* otherwise hydrogen-terminated Ge(111) surface, reaction F* + H* → HF(g) (recombinative desorption) at two neighbouring top atoms (Ge-F and Ge-H), slab model with a 1.25 nm² lateral cell: rev-vdW-DF2//r²SCAN+rVV10 (remark: r2SCAN+rVV10 missed its lab check on barriers) activation barrier 1.57 eV, reverse barrier (from the adsorbed products) 0.27 eV, overall barrier (largest rise from any state to a later one, desorption included) 1.60 eV